DFT results

* non-crystalline HfO<sub>2</sub> carrying 6.7 fluorine atoms per nm² of surface, C atom (bonded to 3 H and C; C-C 1.53 Å) of intact adsorbed Ru(EtCp)2, surface coverage 0.84 nm⁻²: PBEsol ΔSCF on r²SCAN+rVV10 geometries (remark: not checked against measurements; one small patch, and a learned potential made the glass; the surface is metastable, as it has a lower form) core-level C 1s binding-energy shift (relative to C bonded to 3 H and C in gaseous Ru(EtCp)2) -0.05 eV
* a-SiO<sub>2</sub> with 2.1 OSiMe3/nm² and 2.1 OH/nm², C atom (in C11H20O2; bonded to O and 2 C, and to C of the surface) of reacted 2,2,6,6-tetramethyl-3,5-heptanedione (enol) (turned into C12H23O2 (with CH3 from the slab, on Si)), surface coverage 0.69 nm⁻²: HSE06 ΔSCF on r²SCAN+rVV10 geometries (remark: not checked against measurements; one small patch, and a learned potential made the glass; the surface is metastable, as it has a lower form; other products may be lower) core-level C 1s binding-energy shift (relative to C bonded to O and 2 C in gaseous Hthd, 1.25, 1.43 and 1.53 Å from its heavy neighbours) -1.33 eV